Calculations on the Li-Pt-In compound Li$_2$PtIn [F$\bar{4}$3m] with DFT-r2SCAN yield an rms Fermi velocity of 0.96 ×10⁶ m/s, a logarithmic moment ω$_{ln}$ of the Eliashberg function of 10 meV, a λ-weighted rms phonon frequency √⟨ω²⟩ of 20 meV, an EPC constant λ × second moment of the phonon energy ⟨ω²⟩ of 160 meV², a phonon energy ħω where cumulative λ(ω) reaches λ/2 of 7.5 meV and a high-energy cut-off of the phonon spectrum of 48 meV.

With r2SCAN and r2SCAN+rVV10, we obtain for InCl$_3$ (indium chloride) [C2/m] a largest ω$_{LO}$ among the polar modes of 301 cm^-1.

Calculations on SrRh2Sn2 [P4/nmm] with PBEsol + spin-orbit coupling yield an EPC constant λ of 0.40, a relative contribution of the three lowest phonon branches to λ of 40 %, a superconducting transition temperature of 0.16 K, an anisotropic T$_c$ of 0.19 K, a McMillan superconducting critical temperature of 0.19 K and an Allen-Dynes superconducting critical temperature of 0.19 K.

Calculations on Ba$_3$InRuIrO$_9$ [P6$_3$mc] with r2SCAN and HSE06 yield a frequency ω of the strongest infrared-active mode of 567 cm^-1, a band strength A of the most intense IR absorption of 3319 km/mol, a total IR intensity of 14920 km/mol and a largest ω$_{LO}$ among the polar modes of 776 cm^-1.

With DFT-r2SCAN, we obtain for MgHfO$_3$ (magnesium hafnium oxide) [R3c] (at 600 K) an a-axis lattice thermal conductivity of 5.2 W m-1 K-1, a lattice thermal conductivity along the b axis of 5.2 W m-1 K-1 and a LTC along the c-axis of 6.0 W m-1 K-1.

Calculations on AgMnInTe$_3$ (silver manganese indium telluride) [Cm] with r2SCAN+rVV10 yield a pressure dependence ∂ν$_i$/∂P of the highest-frequency vibration of 7.5 cm-1/GPa, a Grüneisen parameter γ$_i$ of the highest-wavenumber mode of 1.62, a γ$_{min}$ for phonon modes with ω ≥ 50 cm-1 of -0.9 and a bulk modulus (K) of 43 GPa.

Calculations on Cs2AgNbSe4 [Fddd] with r2SCAN+rVV10 and r2SCAN yield a frequency ω of the strongest infrared-active mode of 309 cm^-1, a band strength A of the most intense IR absorption of 247 km/mol, a total IR intensity of 613 km/mol and a largest ω$_{LO}$ among the polar modes of 323 cm^-1.

With r2SCAN+rVV10, we obtain for ordered Mg$_{0.75}$Cd$_{0.25}$Se [P$\bar{4}$3m] a specific heat at constant volume at 298 K of 0.370 J g⁻¹ K⁻¹.

Calculations on Sr$_6$Se$_5$S [C2/m] with r2SCAN+rVV10 yield an average frequency weighted by the Sr partial VDOS of 118 cm^-1, an average frequency weighted by the Se partial VDOS of 125 cm^-1 and an average frequency weighted by the S partial VDOS of 189 cm^-1.

With DFT-r2SCAN, we obtain for La$_2$O$_2$Se [P$\bar{3}$m1] a frequency ω of the strongest infrared-active mode of 274 cm^-1, a band strength A of the most intense IR absorption of 2251 km/mol, a total IR intensity of 4009 km/mol and a largest ω$_{LO}$ among the polar modes of 524 cm^-1.

Calculations on Zr$_2$CSb [P6$_3$/mmc] with DFT-r2SCAN yield a ħω_ph at 50% of cumulative ρ(77 K) of 14 meV.

With DFT-r2SCAN, we obtain for Zn2GaSbO6 [R3] a root-mean-square displacement of oxygen along the c axis at 298 K of 0.080 Å and an rms vibrational amplitude of oxygen in a direction perpendicular to c at 298 K of 0.070 Å.

With DFT-r2SCAN, we obtain for FeB-type YNi [Pnma] an ω$_p$ of 3.6 eV, an rms Fermi velocity of 0.38 ×10⁶ m/s, a sum of the spin-up and spin-down DOS at the Fermi energy of 0.69 per eV per atom, an EPC constant λ of 0.37, a λ$_{tr}$ of 0.38 and a median phonon energy weighted by α_tr²F(ω)/ω of 14 meV.

With r2SCAN+rVV10, we obtain for KSn$_2$Cl$_5$ (potassium tin chloride) [I4/mcm] a nearest-neighbour bond length d(Sn–Cl) of 2.60 Å and a nearest-neighbour bond length d(K–Cl) of 3.33 Å.

With DFT-r2SCAN, we obtain for MgCd$_2$S$_3$ (magnesium cadmium sulfide) [Cmc2$_1$] a refractive index n$_a$ (E ∥ a) of 2.172, an index of refraction for b-polarized light of 2.174 and a refractive index for light polarized along the c axis of 2.189.

With r2SCAN + spin-orbit coupling, we obtain for hole carriers in InP$_5$ (indium phosphide) [Pmc2$_1$] (remark: The undoped crystal's own electrons and holes change the coefficient by 10 μV/K or more up to 10¹⁸ per cm³ at 600 K and up to 10¹⁹ at 900 K, and the second set's often at heavier doping and lower temperature too. Those values hang on the gap, and on giving electrons and holes the same relaxation time. r2SCAN usually makes a gap too narrow. HSE06 gives these bands a gap of 0.90 eV) a S at carrier concentration 1e+18 cm⁻³ and T = 300 K of 537 μV K⁻¹, a S at carrier concentration 1e+19 cm⁻³ and T = 300 K of 340 μV K⁻¹, a S at carrier concentration 1e+20 cm⁻³ and T = 300 K of 151 μV K⁻¹ and a S at carrier concentration 1e+21 cm⁻³ and T = 300 K of 65 μV K⁻¹.